Computed values

With RPBE, we obtain for a CsCl-type NiAl bicrystal with Cl-for-Ni substitution at its Σ5 (210)[001] symmetric tilt boundary (solute concentration per unit boundary area: 1.36 nm⁻²) (remark: not checked against measurements) a segregation energy at the most favourable site relative to the corresponding bulk NiAl site, negative if bound of -1.19 eV.
Calculations on the reaction O-H* + HfCl4 → O-HfCl3* + HCl at a full inhibitor layer of (dimethylamino)trimethylsilane (bound by SiMe3(NMe2) + H* → SiC3H9* + C2H7N; 2.0 per nm²) on β-Si3N4(0001) with 6.0 OH/nm² and 6.0 NH/nm² (surface cell area 1.50 nm², p = 10 Pa) with transition-state theory on HSE06-D3(BJ)//r²SCAN+rVV10 (remark: not checked against measurements; from a constrained structure, not a true saddle; the slab has a lower form; with estimated vibrations) yield an Arrhenius activation energy for reaction from the adsorbed state (250 °C) of 1.17 eV, a common logarithm of the forward reaction rate coefficient (per second, from the adsorbed state) at 250 °C of 0.3 and a decadic logarithm of the reaction probability per incident molecule at 250 °C of -13.0.
Calculations on Sr4Ti3O10 in the Ruddlesden-Popper structure ((001) film at +0.5% biaxial strain, space group Cmce) with LDA (remark: not checked against measurements; its symmetry isn't settled) yield a deformation energy vs. the unstressed lattice of 10.5 meV per formula unit and a mean in-plane stress σ_∥ (tension positive) of 1.6 GPa.
Calculations on one added water molecule (whole or as two hydroxyls) in amorphous In-Zn oxide (In:Zn = 1:5) (at a site beside a void where it rests at charge 0 as two hydroxyls, with O bonded to Zn at 1.94 Å, Zn at 2.08 Å, Zn at 2.12 Å, and O bonded to Zn at 1.95 Å, Zn at 1.99 Å, Zn at 2.44 Å, Fermi level at the conduction band minimum, against water vapour) with HSE06 (relaxed in HSE06) (remark: a learned potential made the glass; not checked against measurements, and a related check on crystals missed; without dispersion; one site in one model; includes a lasting rearrangement of the glass) yield a ΔE_f (charge 0) of -1.14 eV.
With r²SCAN+rVV10, we obtain for monoclinic Hf0.5Zr0.5O2, space group P21/c, doped with lanthanum (6.25% of cation sites) and containing 1.56% compensating oxygen vacancies (epitaxially strained to the (111) plane of the polar phase at -3% biaxial strain, in its own lowest-energy orientation, single Hf15Zr15La2O63 SQS) an average transverse effective charge Z*_T of La of 4.33 e, an average transverse effective charge Z*_T of Hf of 5.19 e, an average transverse effective charge Z*_T of Zr of 5.25 e and an average transverse effective charge Z*_T of O of -2.62 e.
Calculations on Ni_ad on free-standing ML 2H-MoS2 with r²SCAN+rVV10 (remark: such values missed their lab check) yield a charge-state transition level (+1/0) referenced to the VBM of 0.02 eV, a charge-state transition level (+1/0) under the CBM of 1.74 eV and a charge-state transition energy E(+1/0) on the absolute vacuum scale of -6.14 eV.
With rev-vdW-DF2, we obtain for the elementary step N(CH3)2* + * → CH3NCH2* + H* on Al3Ta(110) with Al termination (remark: not checked against measurements) a reaction energy at infinite separation of the adsorbed species of 0.98 eV.
Calculations on the point defect Ga_N in wurtzite GaN (charge 0, spin 1, about C3v symmetry, nucleus: Ga with 4 N at 1.95 to 1.96 Å, 3.73 Å from the atom with the most spin, mean of 3 alike) with HSE06 (remark: the isotropic part lacks core polarization) yield a ⁶⁹Ga isotropic hyperfine coupling of -10.2 MHz and a Ga-69 dipolar hyperfine constant A_dip (A∥ = A_iso + 2A_dip) of 0.24 MHz.
With rev-vdW-DF2//r²SCAN+rVV10, we obtain for the reaction PH* → P* + H* (decomposition of an adsorbed fragment; the group's H moves to a surface Ge atom that is bonded to its site) bridging neighbouring atoms of two dimers in one row (Ge and Ge) on otherwise bare Si(001)-2×1 with a single-atomic-layer Ge termination (surface cell area 2.36 nm²) (remark: not checked against measurements; the surface rearranged as it relaxed) a reaction energy to the product, at the best site found of -0.67 eV.
With r²SCAN, we obtain for the point defect Mn_Ga in beta-Ga2O3 (4i Wyckoff site, 6 O neighbours, mean distance 2.00 Å) a number of unpaired electrons per defect of charge +1 of 3, a number of unpaired electrons per defect of charge 0 of 4, a number of unpaired electrons per defect of charge -1 of 5, a Mn local moment for q = +1 (PAW sphere) of 2.86 Bohr magnetons, a Mn local moment for q = 0 (PAW sphere) of 3.70 Bohr magnetons and a Mn local moment for q = -1 (PAW sphere) of 4.50 Bohr magnetons.
Calculations on scission of surface-bound SiF(CH3)3 into surface-bound SiF(CH3)2 and CH3 on Mo(110) with RPBE//rev-vdW-DF2 (remark: a lower path, on which other bonds change too, may exist; the reactant is unbound in this method, so this means little) yield a forward barrier E_a,fwd, referenced to the adsorbed reactant of 1.80 eV.
Calculations on tetragonal (P42/nmc) ZrO2 with La on 12.5% of the cation sites and compensating vacancies on 3.12% of the O sites (clamped to the polar phase's (111) plane at -2% biaxial strain, in its own lowest orientation, one quasi-random Zr28La4O62 cell) with r²SCAN+rVV10 (remark: the tetragonal cell is distorted, and is tetragonal only on average) yield a volumetric mass density of 6.156 g/cm^3 and an effective polar phonon frequency of 245 cm^-1.
Calculations on the gas-phase dissociative ionization e⁻ + Ni(MeCp)(allyl) → Ni(allyl) + MeCp⁺ + 2 e⁻ with ωB97M-V//ωB97X-D3(BJ) (remark: not checked against measurements; a ground state's spin is unsure) yield a thermochemical onset at 0 K of 11.69 eV.
Calculations on the reaction SiF3CH3* → SiF2CH3* + F* on Si-terminated PtSi(011) (axes b < a < c) with optB88-vdW//rev-vdW-DF2 (remark: the same calculation in rev-vdW-DF2 missed its lab check) yield a forward barrier E_a,fwd, referenced to the adsorbed reactant of 1.04 eV and a transition-state energy relative to the gas-phase reactant of 0.65 eV.
Calculations on the reaction CH3NH* → CH2NH* + H* on Si-terminated TaSi2(10-12) with harmonic transition-state theory on optB88-vdW//rev-vdW-DF2 (remark: the same calculation in rev-vdW-DF2 missed its lab check on barriers) yield a log10 of the forward rate constant in s⁻¹ at 200 °C of -3.5, a log10 of the forward rate constant in s⁻¹ at 300 °C of -0.7 and a log10 of the forward rate constant in s⁻¹ at 400 °C of 1.3.
With scalar-relativistic LDA, we obtain for a two-atom system of uncharged Zr and La in free space (lowest electronic state found, head-on collision, vs. center-of-mass energy) (remark: not checked against measurements) a minimum internuclear distance at a collision energy of 1 eV of 1.870 Å, a minimum internuclear distance at a collision energy of 3 eV of 1.814 Å, a minimum internuclear distance at a collision energy of 10 eV of 1.683 Å, a minimum internuclear distance at a collision energy of 30 eV of 1.491 Å, a minimum internuclear distance at a collision energy of 100 eV of 1.224 Å and a minimum internuclear distance at a collision energy of 300 eV of 0.963 Å.
With scalar-relativistic MP2, we obtain for a two-atom system of uncharged Mg and Se in free space (lowest electronic state found, unrestricted calculation) (remark: unlike r2SCAN's) a net number of unpaired spins at a separation of 0.3 Å of 0.00.
Calculations on a substitutional fluorine impurity (F_O) in amorphous InGaZnO4 (O site with Ga–O = 1.89 Å, Zn–O = 2.02 Å and In–O = 2.18 Å before defect formation) with r²SCAN (remark: a learned potential made the glass; not checked against measurements; one site in one model; in a larger cell the conduction band may take its electrons) yield a charge-state transition level (+1/−1) under the CBM of -1.49 eV.
With r²SCAN+rVV10, we obtain for one H2S on free-standing 1L h-BN with a ring hexavacancy (6 edge atoms, one H each) (remark: r2SCAN+rVV10 missed its lab check on the few such cases measured) a ΔE (free gas → permeation TS) of 2.06 eV, a physical adsorption energy (negative = energetically favorable) of -0.219 eV and an energy difference between the permeation transition state and the physisorbed state of 2.28 eV.
Calculations on the reaction Sn(py)* + pyridine(g) → Sn(py)2* (py = pyridine) at a top Sn atom (originally bonded to 6 F) on SnF4(001) surface (surface unit cell of 1.65 nm²) with r²SCAN+rVV10 (remark: not checked against measurements; a state may be metastable) yield a ΔE_uptake of the ligand of -0.81 eV.
Calculations on the etch step (*Si)3Si• + C2F6(g) → (*Si)3SiF + CF3(CF2)(g) (the dangling bond taking F from C2F6) on Si(111) with a full layer of F, one on each top Si atom (surface unit cell of 1.15 nm²) with r²SCAN+rVV10 yield a Si-F separation at the saddle point (bond formed in the reaction) of 1.98 Å, a F-C separation at the saddle point (bond broken in the reaction) of 1.70 Å and a lower limit of the imaginary vibrational frequency at the transition state of 659 cm^-1.
Calculations on an In atom (bonded to 6 O at 2.13 to 2.65 Å) in amorphous mixed oxide of indium, gallium and zinc in the atomic proportions 2:1:1 (quenched structure 6, no defects) with r²SCAN (remark: such values missed their lab check, which had only other elements; a learned potential made the glass) yield a ¹¹⁵In quadrupolar coupling constant C_Q of -128 MHz and an electric-field-gradient (EFG) asymmetry η of 0.76.
With HSE06, we obtain for a dangling bond on a Si atom back-bonded to three Si, near the interface between SiO2 and Si-strained Si0.75Ge0.25(001) (0.8 Å into the Si0.75Ge0.25 from interface 2, total charge +1, reaction: Si-H + H on an anion → bare Si + H2) (remark: one path at one site in one model; the H2 is bound to the site; this method missed its lab check) an activation energy for the reverse reaction, E_a,r of 0.26 eV.
Calculations on a lone Kr atom on a substrate-free pristine SiO2 bilayer with a hexagonal lattice with transition-state theory on HSE06-D3(BJ) on r²SCAN+rVV10 geometries (remark: not checked against measurements; rough, by a factor of ten or more; no tunnelling) yield a common logarithm of the passage rate in s⁻¹ through one opening from gas at 1 bar and 25 °C of -26.1 and a common logarithm of the passage rate in s⁻¹ through one opening from gas at 1 bar and 400 °C of -8.4.
With rev-vdW-DF2, we obtain for RhCl(CO) adsorbed on Rh(211) with a precoverage of 5.6 CO nm⁻² (1.07 nm² surface supercell) (remark: this method missed its lab check on clean surfaces; an adsorbed state may be short-lived) a formation energy relative to Rh(s), CH4(g), H2O(g), HCl(g) and H2(g) of 0.27 eV and a change in E_ads with respect to the pristine surface (positive = less strongly bound) of 0.71 eV.
Calculations on CrB-type VB with PBEsol (remark: not checked against measurements) yield a Sharvin conductance per unit area through the (111) plane of 0.567 ×10¹⁵ S/m² and a ballistic conductance per area, mean over all planes of 0.589 ×10¹⁵ S/m².
Calculations on gaseous TeF4 (name: tellurium tetrafluoride) with ωB97M-V//ωB97X-D3(BJ) yield an E(cation//cation) − E(cation//neutral) of -0.52 eV and an energy change of the anion on relaxation from the neutral geometry of -1.19 eV.
With r²SCAN, we obtain for O vacancy with added H near the amorphous Al2O3/amorphous SiO2 interface (1.2 angstroms inside the Al2O3 (amorphous) from interface 1) (remark: one site in one model; a nearby site is lower; a lower state of another sort isn't counted; includes a wider rearrangement of the stack; a lower structure may be missing; the passivant doesn't stay bonded at the defect; its depth differs with its charge; not checked against measurements) an E_b(H) at constant q = +2 (vs. free H atom, E_b > 0 means bound) of 0.55 eV.
Calculations on the point defect In_Ga in CuAu-ordered Ga0.5Al0.5As (P-4m2, no. 115) (ordered alloy) with HSE06 yield a r_min(In–As), charge state q = 0 of 2.59 Å and an off-centre displacement of the In atom at charge 0 of 0.00 Å.
Calculations on Ru(CH3)Cl(CO)3 adsorbed on Ru(0001) with rev-vdW-DF2 (remark: this method missed its lab check) yield a formation energy relative to Ru(s), CH4(g), H2O(g), HCl(g) and H2(g) of 2.86 eV.
Calculations on a Ga atom (neighbours O at 1.83, 1.84, 1.85 and 1.87 Å; nearest metal Ga at 3.04 Å; 4.5 Å from the defect) at an O vacancy (charge +1; the missing O was bonded to 2 In and 1 Ga; nearest metals In at 1.6 Å, In at 2.3 Å, Ga at 2.8 Å, Zn at 3.3 Å and Ga at 3.4 Å) in amorphous mixed oxide of indium, gallium and zinc in the atomic proportions 1:3:2 with LAK on r²SCAN geometries (remark: not checked against measurements; a learned potential made the glass; the isotropic part lacks core polarization; this form is never the stable one in HSE06) yield a Fermi contact term of the ⁶⁹Ga nucleus of 49.1 MHz, a ⁶⁹Ga hyperfine tensor principal component with the smallest absolute value of 46.5 MHz, a principal value of A(⁶⁹Ga) with the second-largest magnitude of 46.8 MHz and a gallium-69 principal hyperfine parameter A of largest magnitude of 54.0 MHz.
With PBEsol ΔSCF on r²SCAN+rVV10 geometries, we obtain for a surface N atom (bonded to 5 Ta, and to Mo of the adsorbate; 0.6 Å below the adsorbate-free surface's top heavy atom) beside intact adsorbed MoF6 on TaN(100) (cubic, clean, distorted) (surface coverage 0.65 nm⁻²) (remark: its lab check passed, but had no case like this; the thin slab distorts; the surface is metastable, as it has a lower form; the slab is probably too thin, so it may be 0.4 eV off; at best metastable, as a reacted form is lower) a binding energy of the N 1s photoemission line (zero at the Fermi level, calibrated using one measured line) of 397.95 eV and a ΔBE(N 1s) vs. the substrate peak of -0.69 eV.